compound & space group & system & theory & remark & result \\
\hline
C1 Rh1 V2 & #194 & - & MACE-MPA-0 (machine-learned potential) & without LO-TO splitting & highest zone-center phonon 537 cm⁻¹ \\
Hf1 Sb2 & #129 & - & rMS-RPBEl & - & density of states within about 0.2 eV of the Fermi level 0.372 states/eV per atom \\
Al1 N2 Sc1 & #141 & at p = 4 GPa & PBEsol & - & lattice constant a 4.327 Å; lattice constant c 8.319 Å; density 4.263 g/cm³; mean distance to the nearest neighbour 2.028 Å; shortest distance from Al to its first shell of neighbours 1.982 Å; longest distance from Al to its first shell of neighbours 2.165 Å \\
Tl2PtBr2Cl4 & I4/mmm & - & WC & - & formation energy -0.99 eV per atom \\